crystal & space group & case & theory & remark & result \\
\hline
RaMnTeO6 & P312 & P = 6 GPa & HSE12s & - & magnetic moment 0.33 μB per atom \\
C28H30O2S2 & P-1 & at 3 GPa & rVV10 & doubtful: the cell isn't fully relaxed & hole mass (harmonic mean over directions) 1.691 m_e \\